crystal, space group, functional, formation energy referenced to the Pc phases of HfZrO4 and HfTiO4 [meV/atom]
Hf2ZrTiO8, P1, PET-OMat-S (machine-learned potential), 9.764